Compound & Space group & Method & Result \\
\hline
Li$_6$Ce$_2$UN$_6$ & P-31m & r²SCAN & number of electrons in occupied 5f states per U atom 2.7; band center ε_5f − E$_F$ of occupied U states -1.86 eV; number of electrons in occupied 2p states per N atom 4.1; band center ε_2p − E$_F$ of occupied N states -3.07 eV \\
Lu3Ru2Pd & P4/mmm & r²SCAN & number of electrons in occupied 4d states per Pd atom 9.3; band center ε_4d − E$_F$ of occupied Pd states -3.41 eV \\
Sc4IrBi & P21/m & r²SCAN & number of electrons in occupied 6p states per Bi atom 4.0; band center ε_6p − E$_F$ of occupied Bi states -3.27 eV \\
BiNiIn$_2$O$_6$ & R3 & r2SCAN+U & number of electrons in occupied 6s states per Bi atom 1.5; band center ε_6s − E$_F$ of occupied Bi states -9.08 eV; number of electrons in occupied 6p states per Bi atom 1.2; band center ε_6p − E$_F$ of occupied Bi states -4.77 eV; number of electrons in occupied 3d states per Ni atom 8.2; band center ε_3d − E$_F$ of occupied Ni states -3.38 eV \\
Hf$_3$NiPd$_3$As$_4$ & Pm & r²SCAN & number of electrons in occupied 5d states per Hf atom 3.1; band center ε_5d − E$_F$ of occupied Hf states -3.29 eV; number of electrons in occupied 3d states per Ni atom 8.9; band center ε_3d − E$_F$ of occupied Ni states -2.08 eV; number of electrons in occupied 4d states per Pd atom 9.2; band center ε_4d − E$_F$ of occupied Pd states -3.82 eV \\
La$_3$Al$_2$Ge$_3$ & Cmcm & r²SCAN & number of electrons in occupied 5d states per La atom 2.2; band center ε_5d − E$_F$ of occupied La states -2.10 eV; number of electrons in occupied 4f states per La atom 0.1; band center ε_4f − E$_F$ of occupied La states -1.68 eV; number of electrons in occupied 3p states per Al atom 1.9; band center ε_3p − E$_F$ of occupied Al states -3.81 eV \\
CuAu-ordered GaAlN2 & P-4m2 & r²SCAN & number of electrons in occupied 2p states per N atom 4.4; centre of gravity of the occupied N 2p states with respect to the top of the valence band -2.49 eV \\
NaCuPuS$_3$ & Cmcm & r²SCAN & number of electrons in occupied 3d states per Cu atom 9.6; centre of gravity of the occupied Cu 3d states with respect to the top of the valence band -2.32 eV; number of electrons in occupied 6d states per Pu atom 2.5; number of electrons in occupied 5f states per Pu atom 5.1; centre of gravity of the occupied Pu 5f states with respect to the top of the valence band -1.49 eV; number of electrons in occupied 3p states per S atom 4.6 \\
Rb$_2$PtI$_6$ & Fm-3m & r2SCAN+rVV10 & number of electrons in occupied 4p states per Rb atom 6.0; centre of gravity of the occupied Rb 4p states with respect to the top of the valence band -10.30 eV; number of electrons in occupied 5d states per Pt atom 8.6; centre of gravity of the occupied Pt 5d states with respect to the top of the valence band -3.70 eV; number of electrons in occupied 5p states per I atom 5.3; centre of gravity of the occupied I 5p states with respect to the top of the valence band -1.75 eV \\
Rb$_2$SrCeO$_4$ & P2/m & r²SCAN & number of electrons in occupied 4p states per Rb atom 5.9; centre of gravity of the occupied Rb 4p states with respect to the top of the valence band -10.18 eV; number of electrons in occupied 5d states per Ce atom 1.5; centre of gravity of the occupied Ce 5d states with respect to the top of the valence band -1.75 eV; number of electrons in occupied 4f states per Ce atom 0.9; centre of gravity of the occupied Ce 4f states with respect to the top of the valence band -0.66 eV \\
Au$_2$AsP$_2$ & C2/m & r²SCAN & number of electrons in occupied 3p states per P atom 3.6; band center ε_3p − E$_F$ of occupied P states -4.73 eV \\
C$_{12}$H$_{20}$N$_{10}$O$_6$Zn & P-1 & r2SCAN+rVV10 & number of electrons in occupied 3d states per Zn atom 10; centre of gravity of the occupied Zn 3d states with respect to the top of the valence band -3.45 eV; number of electrons in occupied 2p states per C atom 2.8; centre of gravity of the occupied C 2p states with respect to the top of the valence band -4.62 eV; number of electrons in occupied 2p states per O atom 5.1; centre of gravity of the occupied O 2p states with respect to the top of the valence band -3.61 eV \\
C9H20Br4ClN & I-4 & r2SCAN+rVV10 & number of electrons in occupied 2p states per C atom 3.0; centre of gravity of the occupied C 2p states with respect to the top of the valence band -4.64 eV; number of electrons in occupied 1s states per H atom 0.7; centre of gravity of the occupied H 1s states with respect to the top of the valence band -4.96 eV; number of electrons in occupied 2p states per N atom 3.1; centre of gravity of the occupied N 2p states with respect to the top of the valence band -6.76 eV \\
LiInNpCl$_6$ & P-31c & r2SCAN+U & number of electrons in occupied 5s states per In atom 1.9; centre of gravity of the occupied In 5s states with respect to the top of the valence band -1.72 eV; number of electrons in occupied 5p states per In atom 0.6; number of electrons in occupied 6d states per Np atom 2.1; number of electrons in occupied 5f states per Np atom 3.8; centre of gravity of the occupied Np 5f states with respect to the top of the valence band -1.67 eV \\
Zr$_8$C$_3$ON$_4$ & R-3m & r²SCAN & number of electrons in occupied 2p states per N atom 4.2; band center ε_2p − E$_F$ of occupied N states -5.05 eV \\
YNi$_3$Ga$_2$ & P6/mmm & r²SCAN & number of electrons in occupied 4p states per Ga atom 2.5; band center ε_4p − E$_F$ of occupied Ga states -3.65 eV \\
Ba$_2$PbO$_3$ & P-1 & r²SCAN & number of electrons in occupied 2p states per O atom 5.2; centre of gravity of the occupied O 2p states with respect to the top of the valence band -1.35 eV \\
C$_{14}$H$_{10}$CuN$_2$O$_{11}$Sr & P-1 & r2SCAN+rVV10 & number of electrons in occupied 2p states per N atom 3.4; centre of gravity of the occupied N 2p states with respect to the top of the valence band -4.89 eV; number of electrons in occupied 1s states per H atom 0.5; centre of gravity of the occupied H 1s states with respect to the top of the valence band -6.50 eV \\
Ti$_3$TaCo$_4$ & R-3m & r²SCAN & number of electrons in occupied 3d states per Ti atom 2.9; band center ε_3d − E$_F$ of occupied Ti states -2.29 eV; number of electrons in occupied 5d states per Ta atom 4.2; band center ε_5d − E$_F$ of occupied Ta states -2.77 eV; number of electrons in occupied 3d states per Co atom 7.8; band center ε_3d − E$_F$ of occupied Co states -2.69 eV \\
Fe4Ni15Sn & P4/mmm & r²SCAN & number of electrons in occupied 3d states per Fe atom 6.6; band center ε_3d − E$_F$ of occupied Fe states -3.82 eV; number of electrons in occupied 3d states per Ni atom 8.8; band center ε_3d − E$_F$ of occupied Ni states -2.38 eV; number of electrons in occupied 5s states per Sn atom 1.5; band center ε_5s − E$_F$ of occupied Sn states -8.82 eV \\
Pd8Al2Sb & Imm2 & r²SCAN & number of electrons in occupied 5p states per Sb atom 3.1; band center ε_5p − E$_F$ of occupied Sb states -4.68 eV \\
ScAlPo$_3$ & Ama2 & r2SCAN+rVV10 & number of electrons in occupied 3d states per Sc atom 1.6; centre of gravity of the occupied Sc 3d states with respect to the top of the valence band -2.27 eV; number of electrons in occupied 3p states per Al atom 1.8; centre of gravity of the occupied Al 3p states with respect to the top of the valence band -4.85 eV; number of electrons in occupied 6p states per Po atom 4.4; centre of gravity of the occupied Po 6p states with respect to the top of the valence band -2.53 eV \\
HfZr$_2$Ni$_3$PdAs$_4$ & Pm & r²SCAN & number of electrons in occupied 5d states per Hf atom 3.2; band center ε_5d − E$_F$ of occupied Hf states -3.33 eV; number of electrons in occupied 4d states per Zr atom 3.1; band center ε_4d − E$_F$ of occupied Zr states -3.09 eV; number of electrons in occupied 3d states per Ni atom 8.9; band center ε_3d − E$_F$ of occupied Ni states -2.25 eV \\
NiGe(BO$_3$)$_2$ & R-3 & r2SCAN+U & number of electrons in occupied 3d states per Ni atom 8.2; centre of gravity of the occupied Ni 3d states with respect to the top of the valence band -2.18 eV; number of electrons in occupied 4s states per Ge atom 0.6; centre of gravity of the occupied Ge 4s states with respect to the top of the valence band -8.75 eV; number of electrons in occupied 4p states per Ge atom 1.0; centre of gravity of the occupied Ge 4p states with respect to the top of the valence band -5.71 eV \\
Na$_2$TeO$_4$ & P2$_1$/c & r²SCAN & number of electrons in occupied 5s states per Te atom 0.7; centre of gravity of the occupied Te 5s states with respect to the top of the valence band -9.23 eV; number of electrons in occupied 5p states per Te atom 1.3; centre of gravity of the occupied Te 5p states with respect to the top of the valence band -5.04 eV; number of electrons in occupied 2p states per O atom 5.1; centre of gravity of the occupied O 2p states with respect to the top of the valence band -2.07 eV \\
Ni$_{12}$GeB$_5$ & Immm & r²SCAN & number of electrons in occupied 2p states per B atom 2.7; band center ε_2p − E$_F$ of occupied B states -5.42 eV \\
Ca3PdSb3 & C2/m & r2SCAN+rVV10 & number of electrons in occupied 4d states per Pd atom 9.5; band center ε_4d − E$_F$ of occupied Pd states -3.20 eV; number of electrons in occupied 5s states per Sb atom 1.7; band center ε_5s − E$_F$ of occupied Sb states -9.60 eV; number of electrons in occupied 5p states per Sb atom 4.3; band center ε_5p − E$_F$ of occupied Sb states -2.76 eV \\
Sr$_2$CuAgP$_2$ & P-6m2 & r²SCAN & number of electrons in occupied 3d states per Cu atom 9.8; centre of gravity of the occupied Cu 3d states with respect to the top of the valence band -3.45 eV; number of electrons in occupied 4d states per Ag atom 9.8; centre of gravity of the occupied Ag 4d states with respect to the top of the valence band -5.85 eV; number of electrons in occupied 3p states per P atom 4.7; centre of gravity of the occupied P 3p states with respect to the top of the valence band -3.17 eV \\
Cs$_3$YAc$_2$S$_6$ & C2/m & r2SCAN+rVV10 & number of electrons in occupied 3p states per S atom 4.9; centre of gravity of the occupied S 3p states with respect to the top of the valence band -0.93 eV \\
La$_2$ScZrSb$_4$ & P2/m & r2SCAN+rVV10 & number of electrons in occupied 5d states per La atom 2.1; number of electrons in occupied 4f states per La atom 0.2; band center ε_4f − E$_F$ of occupied La states -1.74 eV; number of electrons in occupied 3d states per Sc atom 1.8; band center ε_3d − E$_F$ of occupied Sc states -2.24 eV; number of electrons in occupied 4d states per Zr atom 2.9 \\
La4CoZn & F-43m & r²SCAN & number of electrons in occupied 3d states per Zn atom 10; band center ε_3d − E$_F$ of occupied Zn states -6.95 eV \\
Sc$_3$Au$_2$Sn$_3$ & P-62m & r²SCAN & number of electrons in occupied 5p states per Sn atom 3.0; band center ε_5p − E$_F$ of occupied Sn states -3.13 eV \\